[r2SCAN on r2SCAN+rVV10 geometries] unsupported 8-cation-layer (101) slab cleaved from ferroelectric o-ZrO₂ (Pca21), polar along c, each face carrying 3 HF per 37 Å² surface cell (remark: not checked against measurements; includes the effect of the field from its faces' net charge; it may have no barrier to the lower form; only metastable): excess energy per surface area (mean of both faces, relative to the crystal and free HF at 0 K) = -0.717 J/m², energy relative to the bulk monoclinic (P21/c) phase and free HF at 0 K = -157.6 meV per cation, energy change from the bare film (per HF taken up, negative if favorable) = -2.020 eV